First-principles data

PET-OMat-S (machine-learned potential) run on C2SiTi [R3m] finished: lowest optical phonon at the zone centre (negative if imaginary) = 151.3 cm⁻¹
rigid-ion Morse (force field) run on ordered Sn0.5Si0.5O2 [I41md] finished: lowest optical phonon at the zone centre (negative if imaginary) = -213.0 cm⁻¹
PET-OMat-S (machine-learned potential) run on ordered Ta0.5Nb0.5N [P4/mmm] finished: lowest optical phonon at the zone centre (negative if imaginary) = -288.0 cm⁻¹
SevenNet-l3i5 (machine-learned potential) run on Co5Fe2MnPd4 [Pmm2] finished: lowest optical phonon at the zone centre (negative if imaginary) = -34.28 cm⁻¹